Calculated properties

InAu3Mg2Sr3 (Amm2, #38)
functional: r²SCAN
ε″ (interband, 3 eV): 5.7
ε″ (interband, 5 eV): 4.6

Nb4Rh (Fmmm)
functional: r²SCAN
ε″ (interband, 0.5 eV): 161
ε″ (interband, 0.75 eV): 98
ε″ (interband, 1 eV): 61
ε″ (interband, 1.25 eV): 40
ε″ (interband, 1.5 eV): 29
ε″ (interband, 2 eV): 20

Zr2HfC2 (C2/c, #15)
functional: r²SCAN
ε″ (interband, 3 eV): 11
ε″ (interband, 5 eV): 9.0

GaIn4Ag3La2 (P-4m2, #115)
functional: r²SCAN
ε″ (interband, 3 eV): 13
ε″ (interband, 5 eV): 5.5

Sn2Ir2La (P4/nmm, #129)
functional: r²SCAN
ε″ (interband, 3 eV): 11
ε″ (interband, 5 eV): 8.2

Zn9Ni3Y (C2/m, #12)
functional: r²SCAN
ε″ (interband, 0.5 eV): 151
ε″ (interband, 0.75 eV): 62
ε″ (interband, 1 eV): 35
ε″ (interband, 1.25 eV): 23
ε″ (interband, 1.5 eV): 20
ε″ (interband, 2 eV): 18

Sn4CuNiCa2 (Amm2, #38)
functional: r²SCAN
ε″ (interband, 0.5 eV): 44
ε″ (interband, 0.75 eV): 31
ε″ (interband, 1 eV): 18
ε″ (interband, 1.25 eV): 18
ε″ (interband, 1.5 eV): 16
ε″ (interband, 2 eV): 15

PtY6S5 (C2/m, #12)
functional: r²SCAN
ε″ (interband, 0.5 eV): 47
ε″ (interband, 0.75 eV): 38
ε″ (interband, 1 eV): 30
ε″ (interband, 1.25 eV): 24
ε″ (interband, 1.5 eV): 19
ε″ (interband, 2 eV): 10

Rh5Zn3 (Cmmm)
functional: r²SCAN
ε″ (interband, 3 eV): 13
ε″ (interband, 5 eV): 6.1

AgPdMg3 (Cmcm, #63)
functional: r²SCAN
ε″ (interband, 3 eV): 7.3
ε″ (interband, 5 eV): 2.4

SnCoS (Pmn2_1, #31)
functional: r²SCAN
ε″ (interband, 3 eV): 15
ε″ (interband, 5 eV): 10

PtNi3Hf4 (Pmm2, #25)
functional: r²SCAN
ε″ (interband, 3 eV): 12
ε″ (interband, 5 eV): 9.4

TlPd2Li4Ge (P-4m2, #115)
functional: r²SCAN
ε″ (interband, 3 eV): 4.3
ε″ (interband, 5 eV): 6.2

PdDyAs (Pnma, #62)
functional: r²SCAN
ε″ (interband, 0.5 eV): 7.5
ε″ (interband, 0.75 eV): 7.0
ε″ (interband, 1 eV): 13
ε″ (interband, 1.25 eV): 12
ε″ (interband, 1.5 eV): 13
ε″ (interband, 2 eV): 18

SnBa2GeN (P2_1/m, #11)
functional: r²SCAN+rVV10
ε″ (interband, 3 eV): 5.8
ε″ (interband, 5 eV): 6.8

In5CuLa (P4/mmm, #123)
functional: r²SCAN
ε″ (interband, 3 eV): 10
ε″ (interband, 5 eV): 6.1

GaZr2C (R-3m, #166)
functional: r²SCAN
ε″ (interband, 3 eV): 13
ε″ (interband, 5 eV): 11

Ni4MnCe (F-43m, #216)
functional: r²SCAN
ε″ (interband, 3 eV): 14
ε″ (interband, 5 eV): 9.3

SnGaNi4 (Pmc2_1, #26)
functional: r²SCAN
ε″ (interband, 0.5 eV): 92
ε″ (interband, 0.75 eV): 81
ε″ (interband, 1 eV): 44
ε″ (interband, 1.25 eV): 29
ε″ (interband, 1.5 eV): 24
ε″ (interband, 2 eV): 15

Ga7Ni2Y3 (Cmmm, #65)
functional: r²SCAN
ε″ (interband, 3 eV): 13
ε″ (interband, 5 eV): 8.9

Hf2CS (R3m, #160)
functional: r²SCAN
ε″ (interband, 0.5 eV): 15
ε″ (interband, 0.75 eV): 28
ε″ (interband, 1 eV): 42
ε″ (interband, 1.25 eV): 31
ε″ (interband, 1.5 eV): 23
ε″ (interband, 2 eV): 14

Hf5GaS8 (C2/m, #12)
functional: r²SCAN
ε″ (interband, 3 eV): 5.1
ε″ (interband, 5 eV): 5.9

Zn4Au3MgY2 (P-4m2, #115)
functional: r²SCAN
ε″ (interband, 3 eV): 8.9
ε″ (interband, 5 eV): 5.8

Ni4ScLa (F-43m, #216)
functional: r²SCAN
ε″ (interband, 0.5 eV): 87
ε″ (interband, 0.75 eV): 72
ε″ (interband, 1 eV): 59
ε″ (interband, 1.25 eV): 40
ε″ (interband, 1.5 eV): 29
ε″ (interband, 2 eV): 31